Simulation summary

OsMo₂Te₄ (P1̄, #2) was studied in mBEEF, where its hole eff. mass (directional harmonic avg.) equals 0.502 m_0.

A Mo-for-Sb substitution in KB₂SbO₆ (R3̄, #148) (on 1 of 4 sublattice sites) was studied in r2SCAN+D3(BJ)-ATM, where its substitution energy E_sub equals -0.96 eV.